Computed values

Formula, Space group, Method, Remark, Energy of mixing from Sn2CdS3 and Sn2CdTe3 in the I4/mmm structure [meV/atom]
orthorhombic Sn2CdTeS2, "Cmcm, no. 63", HSE06, doubtful: the cell and its end members may not have kept one structure, 57.59